LiH2I (Pmmn)
functional: PBEsol+D3(BJ)
remark: doubtful: it includes the strain energy of another functional's geometry
E_form: -0.73 eV/atom

rock-salt gallium monophosphide
functional: DFT (LDA)
E_form: -0.06 eV/atom
measured: GaP (sphalerite, F-43m): formation enthalpy -24.4 kcal/mol (298 K, dissociation pressure)

SrNaN (I4mm)
functional: RPA@r2SCAN
E_form: 0.21 eV/atom

CaAl2Bi2 (R-3m)
functional: vdW-DF3-opt2
remark: doubtful: it includes the strain energy of another functional's geometry
E_form: -0.28 eV/atom

ScLiSSe (R3m)
functional: DFT-PBEsol
E_form: -1.67 eV/atom

NbTiC (Pmmn)
functional: r2SCAN+rVV10
remark: doubtful: it includes the strain energy of another functional's geometry
E_form: -0.63 eV/atom

CuSiSO2 (Pmc21)
functional: r2SCAN+D3(BJ)
E_form: -1.49 eV/atom

Mg3TiRh4 (R-3m)
functional: DFT-HSE06
remark: doubtful: it includes the strain energy of another functional's geometry
E_form: -0.84 eV/atom

BaCuAgGeS3Se (P1)
functional: PET-OMat-S (machine-learned potential)
E_form: -0.77 eV/atom

Y2ScInN4 (Pmmm)
functional: DFT-HSE06
E_form: -1.31 eV/atom

CuAl6Si2 (P-62m)
functional: MS-B86bl
E_form: 0.02 eV/atom

CsLiAg2Br4 (I222)
functional: DFT-HSE06
E_form: -1.20 eV/atom

SiBiS3 (P-31m)
functional: vdW-DF3-opt2
remark: doubtful: it includes the strain energy of another functional's geometry
E_form: -0.58 eV/atom

SrPdH6 (R-3m)
functional: RPA@r2SCAN
E_form: -0.23 eV/atom

GeSi3O8 (Pmmm)
functional: r2SCAN+rVV10
E_form: -2.67 eV/atom

YTiPtPd (F-43m)
functional: DFT-PBEsol
E_form: -0.72 eV/atom

ZrTi5Zn2In4 (I4mm)
functional: PET-OMat-S (machine-learned potential)
E_form: -0.19 eV/atom

SrBi2HfO6 (R3)
functional: DFT-HSE06
E_form: -2.19 eV/atom

Mo4Cu (I4/m)
functional: DFT-HSE06
remark: doubtful: it includes the strain energy of another functional's geometry
E_form: 0.31 eV/atom

Si2Ge3 (C2/m)
functional: DFT-HSE06
remark: doubtful: it includes the strain energy of another functional's geometry
E_form: 0.01 eV/atom

MnPdO4 (P-1)
functional: DFT-r2SCAN
remark: doubtful: it includes the strain energy of another functional's geometry
E_form: -1.17 eV/atom

Zn2SiGeSb4 (I-4)
functional: rev-vdW-DF2
E_form: 0.03 eV/atom

Li5VO5 (C2/m)
functional: DFT-HSE06
E_form: -2.17 eV/atom

Sr2PtH4 (I4/mmm)
functional: RPA@r2SCAN
E_form: -0.66 eV/atom

MgAgCl3 (R-3)
functional: DFT (LDA)
E_form: -1.45 eV/atom

B3GaP4 (P3m1)
functional: DFT-HSE06
remark: doubtful: it includes the strain energy of another functional's geometry
E_form: -0.26 eV/atom

Nb2Mo2V3CrC4 (I4mm)
functional: SevenNet-0 (machine-learned potential)
E_form: -0.24 eV/atom

ZrIr2In (Fm-3m)
functional: PET-OMAD-S (machine-learned potential)
E_form: -0.54 eV/atom

Ge7STe6 (R-3m)
functional: SG4
remark: doubtful: it includes the strain energy of another functional's geometry
E_form: -0.11 eV/atom

Cs3H2F (P-3m1)
functional: RPA@r2SCAN
E_form: -1.13 eV/atom

TiSn2Se6 (C2/m)
functional: SCAN+rVV10
E_form: -0.61 eV/atom

CoNiCu (Imm2)
functional: DFT-PBEsol
E_form: 0.09 eV/atom